First-principles data

| Compound | Symmetry | Case | Functional | Remark | Result |
|---|---|---|---|---|---|
| tetragonal GaMoO4 | I41md | - | r2SCAN+U | - | bulk modulus B 221 GPa |
| TiFeIrAl | F-43m | (331) surface, no spin | r²SCAN | may be polar | surface energy per unit area 3.14 J m-2 |
| tetragonal Ca2Lu3Zn2N5 | I4/mmm | - | r²SCAN | - | enthalpy of formation -1.31 eV per atom |
| tetragonal TiVMnFe5 | P4/mmm | - | r²SCAN | - | enthalpy of formation -0.07 eV per atom |
| trigonal Sr3Ca6Sn2GeS12 | P3m1 | - | a photodiode's simulation (drift-diffusion, with HSE06's gap and AMSET on r2SCAN's bands) | - | photodiode cut-off frequency 32.43 GHz; bandwidth-efficiency product (BEP) 32.33 GHz; J_sat 4226.1 A/cm²; QE (λ = 580 nm) 100 % |
| TaRu2H | Immm | - | rev-vdW-DF2 | - | V/N 11.8 Å³ per atom |
| tetragonal MgTiN2 | I-42d | - | QSGW with the vertex | - | vertex-corrected QSGW band gap 3.79 eV; Eg^dir (QSGW + vertex) 4.25 eV |
| AgGaAl4 | R-3m | - | revTPSS | - | calculated VBM–CBM gap 0.00 eV |
| tetragonal FeCo4Ni | P4/mmm | - | r²SCAN | - | net magnetization 1.84 μB/atom |
| orthorhombic RaAu | Pnma | - | r²SCAN | - | net magnetization 0.00 μB/atom |
| monoclinic Ag4Ni3O8 | C2/m | - | r2SCAN+U+rVV10 | - | enthalpy of formation -0.48 eV per atom |
| cubic K3SbTe3 | P213 | temperature: 600, bands: hse06, doping: 21 | Boltzmann transport at a constant relaxation time (r2SCAN's bands fitted to HSE06's, without spin-orbit coupling) | - | CRTA Seebeck coefficient α at a p-type doping level of 10²¹ cm⁻³ and 600 K 173 μV K⁻¹; conductivity effective mass m*c at 600 K for a hole concentration of 10²¹ cm⁻³ 8.58 m₀; p-type Fermi surface complexity factor Nv*K* (10²¹ cm⁻³, 600 K) 0.3; peak thermoelectric power factor (PF) for holes at 600 K with a constant relaxation time of 10 fs 10.0 μW/(cm K²); doping-optimized p-type power factor along the most favorable axis at 600 K for a 10 fs scattering time 10.0 μW/(cm K²); best-to-worst-axis S²σ ratio at 600 K, at the hole concentration that maximizes the best-axis S²σ 1.0 |
| rhombohedral ZnAs2Cl2 | R-3m | - | rev-vdW-DF2 | - | V/N 23.9 Å³ per atom |
| AgSbTe3 | R3m | - | r2SCAN+D4 | - | IP of the freestanding monolayer 5.26 eV; vacuum level difference across the freestanding monolayer 0.91 eV; calculated band gap shift of the free-standing single layer relative to the bulk 0.00 eV; areal magnetization of an isolated monolayer 0 μB per nm²; area-normalized exfoliation energy 43.1 meV/Å² |
| monoclinic Rb2PbGe | C2 | temperature: 300 | r2SCAN+rVV10 | - | highest principal lattice thermal conductivity (LTC) at 300 K from an r2SCAN phonon BTE calculation 0.27 W m⁻¹ K⁻¹; r2SCAN-BTE orientationally averaged lattice thermal conductivity at 300 K in the isotopically pure limit 0.24 W m⁻¹ K⁻¹; 4-phonon to total scattering rate ratio for heat-carrying modes (phonon BTE, r2SCAN, 300 K) 15.6 %; Λ at κ_cum/κL = 0.5 (r2SCAN phonon BTE, 300 K) 16.5 nm; κL along a at 300 K (BTE, r2SCAN) 0.23 W m⁻¹ K⁻¹; component of the lattice thermal conductivity tensor along b at 300 K (DFT-r2SCAN, BTE) 0.23 W m⁻¹ K⁻¹ |
| monoclinic Ag2NiGa2Te5 | C2 | temperature: 300 | r²SCAN | - | four-phonon contribution to the total scattering rate of heat-carrying phonons at 300 K (r2SCAN) 15 %; Λ at κ_cum/κL = 0.5 (r2SCAN phonon BTE, 300 K) 52.9 nm |
| rhombohedral Cd2Pt3O8 | R-3m | temperature: 300 | Boltzmann equation in PET-MAD, on a structure that the potential relaxed and DFT didn't | - | mean lattice thermal conductivity κL at 300 K (BTE, machine learning potential) 16.03 W m⁻¹ K⁻¹; κph at 300 K along the most thermally conductive direction, from the BTE using a machine learning potential (MLP) 19.60 W m⁻¹ K⁻¹; phonon thermal conductivity κph in the direction where it is lowest, from the Boltzmann equation with an ML potential at 300 K 8.89 W m⁻¹ K⁻¹; lattice thermal conductivity anisotropy ratio κ_max/κ_min at 300 K (BTE, machine-learned potential) 2.21; average isotopically pure lattice thermal conductivity at 300 K (BTE, machine-learning potential) 16.24 W m⁻¹ K⁻¹; mode-averaged relative phonon linewidth ⟨Γ/ω⟩ (MLFF + BTE, 300 K) 0.99 % |
| triclinic (NO2)W2F13 | P-1 | - | HSE06 | - | calculated VBM–CBM gap 6.03 eV |
| trigonal Ga2Sb2Te5 | P-3m1 | - | r2SCAN+rVV10 | - | net magnetization 0.00 μB/atom |
| rhombohedral molybdenum(IV) sulfide (MoS2) | R-3m | - | r2SCAN+rVV10 | - | net magnetization 0.00 μB/atom |
| cubic Nb3Ir4In2Sb3 (221) surface | P-43m | - | r2SCAN+rVV10 | may be polar | surface energy per unit area 1.99 J m-2 |
| tetragonal NaMgPb | P4/nmm | - | r²SCAN | - | V/N 27.9 Å³ per atom |
| NaBa4Sc2B8O18Cl3 | P42nm | - | r²SCAN | - | net magnetization 0.00 μB/atom |
| orthorhombic VW2B3 | Cmcm | - | r2SCAN+D4 | - | net magnetization 0.00 μB/atom |